First-principles data

When a GaSe/GaTe heterobilayer is calculated with r2SCAN+rVV10 with HSE06 band edges (remark: this method failed a lab check: barrier for holes), the hole barrier from the lower sheet into the upper is 0.712 eV.

When an arsenene/In2Se3-oct heterobilayer is calculated with r2SCAN+rVV10 with HSE06 band edges (remark: this method failed a lab check: barrier for holes), the hole barrier from the lower sheet into the upper is -1.002 eV.

We ran r2SCAN+rVV10 with HSE06 band edges on a MoSe2/WSeTe heterobilayer (remark: this method failed a lab check: barrier for holes) and found that its hole barrier from the lower sheet into the upper is 0.872 eV.

When phosphorene on antimonene is calculated with r2SCAN+rVV10 with HSE06 band edges (remark: this method failed a lab check: barrier for holes), the hole barrier from the lower sheet into the upper is 0.394 eV.

We ran r2SCAN+rVV10 with HSE06 band edges on a PtTe2/HfSe2 heterobilayer (remark: unreliable, as it has next to no gap; this method failed a lab check: barrier for holes) and found that its hole barrier from the lower sheet into the upper is -1.187 eV.

When a WSeS/MoSe2 heterobilayer is calculated with r2SCAN+rVV10 with HSE06 band edges (remark: this method failed a lab check: barrier for holes), the hole barrier from the lower sheet into the upper is 0.264 eV.

When a PtTeS/Bi2Te2Se heterobilayer is calculated with r2SCAN+rVV10 with HSE06 band edges (remark: this method failed a lab check: barrier for holes), the hole barrier from the lower sheet into the upper is 0.576 eV.

We ran r2SCAN+rVV10 with HSE06 band edges on a MoxW1−xS2 (x = 0.25)/HfS2 heterobilayer (remark: this method failed a lab check: barrier for holes) and found that its hole barrier from the lower sheet into the upper is -0.893 eV.